Calculated properties

Compound	Symmetry	System	Theory	Remark	Result
aqueous cleavage of the Si-C bond of Si(OH)2-CH2 in the ring Si(OH)2CH2(SiH2CH2) (a cluster model of SiC or SiCO) by water	-	3 further explicit waters, in pure water, direct path with no adduct	ωB97M-V/C-PCM//B3LYP-D4	this method missed its lab check	ΔG‡(25 °C, largest rise from reactants or any earlier minimum) 128.0 kJ mol⁻¹; log10 of the Eyring rate constant per bond (s⁻¹) in pure water at 25 °C -9.6
amorphous SiO2 slab bearing 4.1 OH per square nanometer of surface	-	band of the O-C stretch of CH3 bonded to O (mixed with the Si-O stretch of O bonded to C and Si; 3 modes per cell) at the reacting site after the step O-H* + Si(nPr)(OMe)3 → O-Si(OMe)3* + C3H8, 1.5 nm² cell	rev-vdW-DF2	such values missed their lab check in r2SCAN+rVV10; one small patch, and a learned potential made the glass; the product may have lower forms	intensity-weighted band center in the harmonic approximation 1059 cm⁻¹
interstitial H near the β-Ga2O3(-201)/a-SiO2 interface	-	1.6 Å into the amorphous SiO2 from interface 2, bonded to 1 O at charge +1, bonded to 1 Ga at charge -1	hybrid DFT (HSE06)	one site in one model; the H stays a proton, with its electrons on the stack's own atoms; this method missed its lab check	isotropic 69Ga hyperfine parameter at the most spin-polarized atom in charge state 0 2416.6 MHz
bare InAs(110)	-	band of the symmetric Si-C stretch of CH3 bonded to Si (one mode per cell) at the reacting site after the step SiMe3(NMe2) → SiMe3* + NMe2*, 1.6 nm² cell	rev-vdW-DF2	the product may have lower forms	ω_harm 605 cm⁻¹
alpha-aluminium oxide	R-3c	Al-site Ga next to Al-site Zn, charge +1, spin 1, about C1 symmetry, nucleus: O with 3 Al at 1.88 to 1.98 Å and 1 Zn at 2.04 Å, 2.63 Å from the atom with the most spin	hybrid DFT (HSE06)	HSE06, which gave the structure, may spread the hole too far	oxygen-17 hyperfine interaction tensor eigenvalue closest to zero 4.87 MHz; principal component of A(¹⁷O) with the second-largest magnitude 5.21 MHz; oxygen-17 hyperfine interaction tensor eigenvalue farthest from zero -50.9 MHz; core-polarization contribution to the ¹⁷O isotropic hyperfine coupling constant 15.6 MHz
reaction Zr(CH3)Cp2* → Zr(CH3)(Cp)* + (Cp)* on Al-terminated D023-ZrAl3(110)	-	-	optB88-vdW//rev-vdW-DF2	this method puts whole depositions too far uphill	reaction energy with each species adsorbed separately -0.29 eV
amorphous In-Ga-Zn-O (In:Ga:Zn = 4:2:3)	-	O atom (bonded to 2 In, 1 Ga and 1 Zn; 3.13 Å from the defect) at an O vacancy holding one H (charge -1; as H on metal; the missing O was bonded to 1 In, 1 Ga and 1 Zn; nearest metals Ga at 1.8 Å, Zn at 2.5 Å, In at 2.6 Å, Zn at 3.0 Å and In at 3.5 Å)	LAK on r2SCAN geometries	such values missed their lab check; a learned potential made the glass; it may ionize in a larger cell; metals trap two of the electrons, and in HSE06 such forms are almost never as stable as charge +1	NQCC C_Q for ¹⁷O -2.40 MHz
the reaction acac* → CH3CCHC(CH3)O* + O* on Co/Si-terminated CoSi2(110)	-	acac: acetylacetonate	RPBE//rev-vdW-DF2	not checked against measurements	reaction energy with each species adsorbed separately -1.21 eV
C-type yttrium(III) oxide	-	vacancy on the O sublattice next to a vacancy on the Y sublattice, charge -2, spin 1/2, on the Y site with 6 O at a mean 2.28 Å, about C1 symmetry, nucleus: Y with 5 O at 2.20 to 2.35 Å, with the most spin	r2SCAN on HSE06 geometries	-	atomic spin population (Voronoi partitioning) 0.281 electrons
uncovered rutile TiO2(110)	-	reaction InMe3 → InMe2* + Me* (dissociative adsorption), 1.15 nm² cell	HSE06-D3(BJ)//r2SCAN+rVV10	r2SCAN+rVV10 missed its lab check on barriers; sensitive to the slab's thickness	barrier height referenced to the adsorbed state 0.13 eV; E_TS − E(separated reactants) -1.03 eV; E_a,rev 0.43 eV; energetic span δE, max(E_j − E_i) with state j after state i 0.13 eV
atomic Ir adsorbed on Al/Ir-terminated IrAl(110) precovered with 6.8 Al(CH3) per nm²	-	1.02 nm² cell	rev-vdW-DF2	the layer rearranges into a higher form than its reference, and a lower one may exist	Bader charge on the adsorbate (net) -2.87 e; ΔΦ (after minus before adsorption) 0.66 eV; highest-frequency harmonic mode of the adsorbate 148 cm⁻¹
wurtzite aluminium nitride	P6_3mc	Al-site Ca next to Al-site Mg, charge -1, spin 1/2, about Cs symmetry, nucleus: Al with 4 N at 1.89 Å, 4.15 Å from the atom with the most spin, mean of 2 alike	DD-PBE0 on HSE06 geometries	-	²⁷Al quadrupolar coupling constant 0.92 MHz; atomic spin population (Voronoi partitioning) 0.000 electrons
the reaction Ti(C6H6)2(g) + 6 Al(CH3)2Cl(g) + 9/2 H2(g) → Al3Ti(s) + 3 Al(CH3)Cl2(g) + 2 C6H6(g) + 9 CH4(g)	-	-	r2SCAN+rVV10//rev-vdW-DF2	this method missed its lab check, putting depositions too far uphill	reaction energy from total electronic energies -7.53 eV; Gibbs free energy change at 200 °C for gaseous reactants and products each at 1 bar -7.25 eV; Gibbs free energy change at 300 °C for gaseous reactants and products each at 1 bar -7.34 eV; Gibbs free energy change at 400 °C for gaseous reactants and products each at 1 bar -7.41 eV
an extra Zr atom in amorphous Zr41Si11N48	-	relaxed from the largest voids, mean over sites	RPBE on r2SCAN geometries	the same calculation in r2SCAN missed its lab check; a learned potential made the glass; other atoms move most in some hops; some hops don't start from their lowest state; the glass settled further at some sites; single hops understate the barrier to diffusion	lowest single-hop migration barrier 1.18 eV; E_sol(TS) of the lowest-barrier hop, ref. bulk Zr 0.81 eV
the reaction Hf(cyclo[C(CH2)CHCHCHCH])(CH3O)(MeCp)(CH3)* → Hf(CH3O)(MeCp)(CH3)* + cyclo[C(CH2)CHCHCHCH]* on Si-terminated HfSi(210) (axes b < c < a)	-	-	RPBE//rev-vdW-DF2	this method puts whole depositions too far uphill; an adsorbate's ring lies on the surface, and has nearly left its metal	reaction energy with each species adsorbed separately -1.02 eV
bromine-terminated silicon (100) in the 2×1 reconstruction (one Br at each end of every dimer)	-	one impact of a neutral 25 eV Br atom, incident along the normal, aimed at a point 0.1 Å from the highest Si atom, on a line that passes 0.77 Å from Br 2.1 Å above the top and 0.10 Å from Si at the top, slab at 0 K, depths below the host's highest atom, negative above it	r2SCAN molecular dynamics	one trajectory, not a mean	kinetic energy of the target slab 1.2 fs into the simulation 0.00 eV; kinetic energy of the target slab 9.2 fs into the simulation 0.00 eV; kinetic energy of the target slab 17.3 fs into the simulation 0.00 eV; kinetic energy of the target slab 25.4 fs into the simulation 0.02 eV; kinetic energy of the target slab 34.2 fs into the simulation 1.38 eV; kinetic energy of the target slab 37.3 fs into the simulation 4.29 eV
the gas-phase protolysis SiH(N(CH3)2)3 + CH3OH → SiH(N(CH3)2)2(OCH3) + HN(CH3)2	-	-	PBE0-D3(BJ)//ωB97X-D3(BJ)	-	ΔH_rxn at 298 K -43.3 kJ mol⁻¹
vacuum-separated Hf0.5Zr0.5O2 (111) slab containing 5 cation layers and constructed from the monoclinic structure (space group P21/c)	-	Hf and Zr in alternate planes, with 4 HF taken up on each face per 49 Å² cell	one-shot HSE06 on r2SCAN+rVV10 orbitals and geometries	not checked against measurements; sensitive to the arrangement of H; the k-mesh can miss a band edge	E_vac − E_CBM at the surface with the higher vacuum level 3.06 eV; E_EA on the low-vacuum-level side of the slab 3.01 eV
wurtzite gallium mononitride	P6_3mc	N-site F next to N-site F, charge +1, spin 1/2, about C1 symmetry, nucleus: N with 4 Ga at 1.94 to 1.95 Å, 1.95 Å from the atom with the most spin	PBEsol on HSE06 geometries	this charge is never the stable one	¹⁴N Fermi contact hyperfine constant 26.8 MHz; dipolar hyperfine coupling T of ¹⁴N (A∥ = A_iso + 2T) 2.97 MHz; atomic spin population (Voronoi partitioning) 0.069 electrons
β-trisilicon tetranitride	-	Si-site Ag, charge -1, spin 1, about Cs symmetry, nucleus: Ag with 4 N at 2.02 to 2.08 Å, part of the defect and with the most spin	PBEsol on HSE06 geometries	transition-metal guests' couplings missed their lab check; the orbital term is left out, and may be large	b(¹⁰⁷Ag) (A∥ = a + 2b) -7.37 MHz
decomposition of SiH2I2* to SiH2I* + I* on the Co/Si termination of CoSi(100) in the presence of preadsorbed cobalt (20.5 atoms/nm²)	-	1.17 nm² cell	harmonic transition-state theory on RPBE//rev-vdW-DF2	an adsorbed state may be short-lived; it may split as it lands; further bonds break past the saddle	log10(k_1/s⁻¹), forward step, T = 200 °C 11.0; log10(k_1/s⁻¹), forward step, T = 300 °C 11.3; log10(k_1/s⁻¹), forward step, T = 400 °C 11.5
amorphous GaZnO_x (Ga/Zn = 2/1)	-	Ga atom (bonded to 4 O; 3.16 Å from the defect) at interstitial H (charge -1; as a hydroxyl; nearest metals Ga at 2.4 Å, Ga at 2.6 Å, Ga at 2.8 Å, Ga at 2.9 Å and Ga at 3.1 Å)	LAK on r2SCAN geometries	such values missed their lab check; a learned potential made the glass; metals trap two of the electrons	NQCC C_Q for Ga-71 18.0 MHz
N_O + H near the interface of amorphous Al2O3 on amorphous In3GaZn2O8	-	6.9 Å into the amorphous In3GaZn2O8 from interface 1	HISS	one site in one model; not checked against measurements	binding energy of H relative to a free H atom (positive if bound), charge state 0 before and after binding 5.05 eV; hydrogen binding energy (positive when bound, relative to the free atom) for E_F at the bottom of the conduction band of amorphous In3GaZn2O8 3.47 eV
a 6-layer stack of WSe2 in AbA CaC AbA CaC AbA BcB stacking	-	sites lettered from the bottom, anions in capitals	r2SCAN+rVV10	not checked against measurements	site-averaged electrostatic potential difference φ_5 − φ_4 (layers indexed bottom to top) -48.6 mV; areal density of electrons transferred upward from layer 4 to layer 5 1.49 ×10¹² cm⁻²; site-averaged electrostatic potential difference φ_6 − φ_5 (layers indexed bottom to top) -54.9 mV; areal density of electrons transferred upward from layer 5 to layer 6 1.50 ×10¹² cm⁻²